| crystal | symmetry | system | functional | result |
|---|---|---|---|---|
| Ti2BO | Cmcm | - | r2SCAN meta-GGA | average volume per atom 10.0 Å³ per atom |
| yttrium indium selenide (YInSe2) | R-3m | - | HSE06 hybrid DFT | calculated band gap Eg 1.25 eV |
| Ru3IrGa3Si2 | I4mm | - | r2SCAN meta-GGA | B0 218 GPa |
| FeW4(N3)23NBr | P1 | - | r2SCAN+rVV10 | enthalpy of formation 0.52 eV/atom |
| EuMgHg10Se4S8 | P1 | - | r2SCAN+rVV10 | shear modulus 12 GPa; Young's modulus (Y) 32 GPa |
| Fr | Im-3m | no spin | r2SCAN+rVV10 | enthalpy of formation 0.00 eV/atom |
| gadolinium bismuth oxide (GdBiO3) | P4_2/m | - | r2SCAN meta-GGA | B0 76 GPa |
| intermetallic Ti2Ag2Al | I4/mmm | - | r2SCAN meta-GGA | B0 104 GPa |
| intermetallic FeNi6Al | Fm-3m | - | r2SCAN meta-GGA | shear modulus 105 GPa; Young's modulus (Y) 270 GPa |
| Ti4WC4N | P63/mmc | (10-11) surface | r2SCAN meta-GGA | γ_surf 2.62 J m⁻² |
| aluminum niobium nitride (AlNbN2) | P6_3/mmc | - | HSEsol | enthalpy of formation -1.47 eV/atom |
| Sr6Pb12(OH)4S15I2 | C2/m | - | vdW-DF3-opt2 | enthalpy of formation -1.23 eV/atom |